Simulation summary

## Bi$_{4}$Ge$_{3}$O$_{12}$ (bismuth germanate) in I$\bar{4}$3d, Cr dopant on a Bi site (CrBi), 1 in 8
HSE06 results
theoretical largest eigenvalue gap in the neighborhood of the Fermi level: 4.022 eV
theoretical highest occupied to lowest unoccupied eigenvalue gap: 4.022 eV
cell spin magnetic moment: 3 Bohr magnetons
maximum local spin moment: 2.528 Bohr magnetons
experimental value: undoped Bi4Ge3O12 (eulytite, I-43d): band gap 4.1 eV (298 K, approximate)